Computed values

Al$_{2}$PbS$_{4}$ in No. 66 | r2SCAN | net spin moment 0.0 μB per atom